Calculated properties

Task: estimate the HSE06 at r²SCAN's lattice result for N on O's site next to Sr on Hf's site in HfZrO4 in Pc (polar orthorhombic phase, Hf and Zr in alternate (001) planes, charge 0, at a 3-fold site of O, C1 symmetry, local vibrational mode: the only one, mainly a stretch of O-N) (remark: its lab check passed, but had no case like this).
Answer: harmonic frequency 1088 1/cm

Task: estimate the rev-vdW-DF2 result for OSiO adspecies on the Si termination of TaSi₂(101̄2).
Answer: net QTAIM charge on the adsorbate -1.74 e, work function shift on adsorption at 1 adsorbate per 1.53 nm² -0.12 eV and highest adsorbate normal-mode frequency (harmonic approximation) 638 1/cm